Calculated properties

DFT-HSE06 run on wurtzite AlN in P63mc, Co on Al's site, charge -2, spin 1, about C1 symmetry, nucleus: Al with 4 N at 1.81 to 1.94 Å, 3.01 Å from the atom with the most spin (remark: the isotropic part lacks core polarization) finished: principal ²⁷Al hyperfine coupling of smallest magnitude = 1.39 MHz, intermediate-magnitude principal component of A(²⁷Al) = 1.51 MHz, aluminum-27 A-tensor principal value with the largest magnitude = 3.90 MHz
DFT-HSE06 run on corundum (alumina), gold interstitial (Auᵢ), charge 0, spin 1/2, about C1 symmetry, nucleus: Al with 5 O at 1.77 to 2.10 Å, 2.41 Å from the atom with the most spin (remark: this charge is never the stable one; the isotropic part lacks core polarization) finished: principal ²⁷Al hyperfine coupling of smallest magnitude = 83.8 MHz, intermediate-magnitude principal component of A(²⁷Al) = 83.9 MHz, aluminum-27 A-tensor principal value with the largest magnitude = 100 MHz